compound  system  theory  remark  energy relative to AbA BaC stacking [meV per unit cell]
antiparallel bilayer of SnS2 on H-MoTe2 midway between AbA BaC and AbA CbA stacking  registry given bottom first, anions in caps, strained to a shared lattice constant a  HSE06-D3(BJ) on r2SCAN+rVV10 geometries  not checked against measurements; sensitive to the layer spacing, which this method didn't relax  38.68